DFT results

[MVS] Cs₂PoI₆ in I4/m, no. 87 (remark: doubtful): hole effective mass (harmonic mean over directions) = 0.888 m0